Relaxed structures from a DFT study of these cases:
- bulk polar (Pca21) ZrO2; stress-free
- bulk hcp Ru; stress-free
- a shorted capacitor of polar (Pca21) ZrO2 (111) between Ru(0001) electrodes; 6 cation planes thick, hcp Ru strained to fit the film, abrupt single-domain model

They can include metastable forms, forms that only their symmetry keeps from distorting, and reference structures, such as a clean host or a free molecule. Many lattices were held, and may come from another functional. Learned potentials proposed many of the starting structures, and made any amorphous part.

A periodic stack of film and electrode (47 O, 42 Ru and 24 Zr atoms), relaxed in r2SCAN+rVV10 with its third lattice vector free:
113
Lattice="-3.5037 6.2559 0 -7.3049 0 0 2.1934 1.5932 30.7918" pbc="T T T"
Zr -8.566 3.334 0.016
Zr -4.832 3.45 0.007
O -6.746 4.285 0.143
O -3.363 2.051 0.611
O -8.696 5.803 0.698
O -4.661 5.697 0.759
O -7.033 1.893 0.958
O -8.916 3.437 2.093
O -4.784 3.503 2.126
O -3.126 0.158 2.223
Zr -3.259 2.146 2.743
Zr -6.906 2.329 2.896
Zr -8.483 5.429 2.863
O -5.298 1.173 3.005
Zr -5.011 5.375 2.985
O -6.803 4.275 3.474
O -1.261 1.276 3.584
O -3.052 5.099 3.661
O -3.749 2.546 4.667
O -7.994 5.867 4.966
O -6.601 2.308 5.12
O -5.149 5.456 5.108
O -1.481 3.379 5.663
Zr -1.184 1.286 5.845
Zr -6.82 4.301 5.757
Zr -3.263 4.356 5.781
Zr -4.936 1.326 5.964
O -3.002 6.357 6.359
O -4.934 3.48 6.725
O -2.968 0.989 6.788
O -7.369 4.719 7.635
O -0.605 1.832 7.839
O -2.803 4.37 7.964
O -5.137 1.304 8.087
O -4.986 5.524 8.613
Zr -3.035 6.395 8.656
Zr -4.685 3.411 8.831
Zr -6.797 6.452 8.777
Zr -1.158 3.457 8.964
O -2.969 2.214 9.358
O -8.524 5.578 9.714
O -6.481 3.184 9.767
O -0.116 0.647 10.533
O -4.039 4.021 10.76
O -6.332 6.441 10.937
O -1.321 3.448 11.102
O -4.985 1.385 11.567
Zr -3.027 2.251 11.59
Zr -6.805 2.303 11.721
Zr -8.165 5.506 11.821
Zr -4.643 5.57 11.947
O -6.408 4.321 12.362
O -1.26 1.439 12.666
O -2.673 5.45 12.758
O -3.712 2.937 13.338
O -7.451 6.154 13.743
O -6.392 2.281 13.875
O -4.805 5.62 14.148
O -1.135 3.637 14.383
Zr -6.534 4.376 14.601
Zr -3.009 4.387 14.689
Zr -0.831 1.397 14.754
Zr -4.675 1.454 14.789
O -2.73 1.786 15.435
O -2.539 6.459 15.37
O -4.803 3.498 15.496
Ru -9.198 6.76 17.416
Ru -2.872 1.486 17.463
Ru -0.326 2.432 17.508
Ru -5.005 3.332 17.508
Ru -7.076 5.045 17.49
Ru -4.412 5.953 17.532
Ru -2.302 4.174 17.558
Ru -4.52 1.759 19.478
Ru -3.915 4.451 19.548
Ru -5.977 6.234 19.53
Ru -3.335 7.149 19.529
Ru -1.873 2.652 19.554
Ru -6.568 3.581 19.556
Ru -1.288 5.357 19.559
Ru -2.964 1.481 21.624
Ru -0.318 2.377 21.634
Ru -4.992 3.253 21.626
Ru -2.368 4.155 21.633
Ru -7.043 5.058 21.645
Ru -4.41 5.951 21.635
Ru -1.776 6.858 21.63
Ru -4.513 1.765 23.76
Ru -1.872 2.673 23.77
Ru -6.564 3.556 23.767
Ru -3.916 4.451 23.767
Ru -1.297 5.334 23.766
Ru -5.969 6.224 23.755
Ru -3.346 7.141 23.761
Ru -2.918 1.463 25.823
Ru -5.006 3.28 25.829
Ru -1.811 6.823 25.834
Ru -0.347 2.352 25.891
Ru -2.351 4.167 25.881
Ru -7.043 5.054 25.89
Ru -4.417 5.945 25.872
Ru -4.523 1.727 27.749
Ru 0.776 3.488 27.906
Ru -3.908 4.412 27.9
Ru -5.934 6.244 27.905
Ru -3.381 7.094 27.916
Ru -1.977 2.619 27.986
Ru -1.254 5.443 27.964
O -3.218 3.393 29.664
O 0.814 3.074 29.931
O -0.867 5.838 30.094
Zr -4.636 1.834 30.44
Zr -0.831 1.708 30.708
